Simulation summary

Task: estimate the HSE06 hybrid DFT result for K2LiCoH6 in P-3m1, no. 164.
Answer: calculated E_g 4.52 eV

Q: What does r2SCAN+rVV10 give for LiBePdBr5 in Pm, no. 6?
A: The static relative permittivity is 6.1.

Task: estimate the a learned potential, quasi-harmonic to first order, on a structure that the potential relaxed and DFT didn't result for TbNi2Sn in P63/mmc, no. 194.
Answer: axial thermal expansivity (1/c)(dc/dT) at 300 K from an ML potential 15.0 ppm/°C

Q: What does PET-MAD, anharmonic (SCPH), on a structure that the potential relaxed and DFT didn't give for ThOTe in P4/nmm (temperature: 300)?
A: The lowest static phonon frequency in the supercell at 300 K (SCPH, machine-learned potential) is 21 cm⁻¹, the static frequency of the softest cell-doubling mode at 300 K (SCPH, machine-learned potential) is 23 cm⁻¹, the anharmonicity measure σ^A at 300 K (SCPH, MLIP) is 0.21, the vibrational free energy F_vib at T = 300 K (SCPH, ML potential) is -22.7 meV per atom and the temperature above which the structure is dynamically stable by SCPH with a machine-learning interatomic potential is 0.0 K.

Q: What does a fit to the RPA's screening (on r2SCAN's bands) give for Ga6S7 in P3m1, no. 156?
A: The inverse screening length is 1.23 Å⁻¹.

Task: estimate the the Wannier-Mott model (on r2SCAN's masses and permittivity) result for BaPb2Cl6 in P-62m, no. 189.
Answer: Wannier-Mott exciton binding energy 0.306 eV and exciton radius in the hydrogenic Wannier-Mott model 5.4 angstrom

Task: estimate the r2SCAN meta-GGA result for NaLi2TlCl6 in C2/m, no. 12.
Answer: high-frequency relative permittivity 3.26

Task: estimate the HSE06 hybrid DFT result for alpha-BeCl2 in Ibam.
Answer: calculated E_g 7.88 eV

Q: What does r2SCAN with spin-orbit coupling give for ScRuSi in P-62m?
A: The average spin splitting at the Fermi level (r2SCAN) is 20 meV.

Q: What does r2SCAN+rVV10 give for PbTe in P-6m2?
A: The density is 8.07 g cm⁻³, the formation energy ΔE_cp relative to the most competing phases is 51 meV per atom and the E_coh is 3.24 eV/atom.
Experimentally, PbTe (Fm-3m) has a cohesive energy of 465 kJ/mol (heats of formation). Experimentally, PbTe (altaite, Fm-3m) has a density of 8.16 g/cm³ (293 K).

Q: What does r2SCAN+rVV10 give for Mg(ClO2)2 in P21/c, no. 14?
A: The magnetization M is 0.00 μB per atom.

Task: estimate the r2SCAN+rVV10 result for Ca2SnAsBr5 in P3m1, no. 156.
Answer: m_e* 0.17 m_e